Computed values

| Formula | Symmetry | Case | Functional | Remark | Result |
|---|---|---|---|---|---|
| orthorhombic ordered Ga₀.₅Al₀.₅As₀.₅Sb₀.₅ | Pmm2 | (100) face, 6.3 Å film | HSE06 | - | VBM depth below vacuum 5.1 eV |
| HfMo₂O₈ | - | neutral oxygen vacancy (2-fold site) in a sheet, 33-atom cell | TASK | - | E_vac − E_CBM 4.9 eV |
| tetragonal MgTiTa | P4/nmm | (110) face, 4.6 Å film | PBEsol | - | electronic density of states near the Fermi level (within about 0.2 eV) 1.614 states/eV per atom |
| V5Sb4 | I4/m | (110) surface, 13.8 Å film | r²SCAN+D3(BJ)+SOC | doubtful: it includes the strain energy of another functional's geometry | specific surface energy 0.9 J/m^2 |
| rhombohedral HgGa₄As₄S | R3m | - | AM05 | doubtful: it includes the strain energy of another functional's geometry | formation energy per atom -0.3 eV per atom |
| monoclinic ordered Cd₀.₅Zn₀.₅O | Cm | neutral cadmium vacancy (site 2 of 4), 32-atom cell, from the pure elements | BEEF-vdW | doubtful: it includes the strain energy of another functional's geometry | energy of formation 4.1 eV |
| tetragonal Ba₅Ge₂Bi | I4/mcm | neutral barium self-interstitial, 32-atom cell, from the pure elements | r2SCAN | - | energy of formation 1.9 eV |
| cubic KCuF₃ | - | chlorine atom occupying a fluorine lattice site, 4.17% Cl | r2SCAN | - | length of lattice vector a 4.039 Å; average nearest-neighbor distance at the 2-coordinate dopant site 2.185 Å; change in average atomic volume 3.040 % |